Sn3Cu2 [No. 194] | BEEF-vdW | E_f 0.0 eV/atom
cubic La2O3 [No. 206] | PBEsol | E_f -3.5 eV/atom; vs experimental value: La2O3 (A-type, P-3m1): formation enthalpy -1794 kJ/mol
Rh6VMg5 [No. 65] | PET-MAD-S 1.6 (machine-learned potential) | E_f -0.6 eV/atom
NbV2Ir5 [Amm2] | LDA (remark: doubtful: it includes the strain energy of another functional's geometry) | E_f -0.5 eV/atom
PdPt2Te6 [No. 162] | r2SCAN+SOC (remark: doubtful: it includes the strain energy of another functional's geometry) | E_f -0.4 eV/atom
W2IrRh5 [Amm2] | r2SCAN+rVV10 (remark: doubtful: it includes the strain energy of another functional's geometry) | E_f -0.3 eV/atom
Al4NiRh2Ru [No. 99] | SevenNet-0 (machine-learned potential) | E_f -0.9 eV/atom
Mo3As [No. 223] | PBEsol | E_f -0.1 eV/atom
In4Se3S [Pm] | rVV10 | E_f -0.5 eV/atom
Cu3PtCo3 [No. 160] | MACE-MPA-0 (machine-learned potential) | E_f 0.1 eV/atom
Ir2ZrSi [No. 63] | r2SCAN+SOC | E_f -1.0 eV/atom
Au2BaSi [No. 141] | SevenNet-0 (machine-learned potential) | E_f -0.6 eV/atom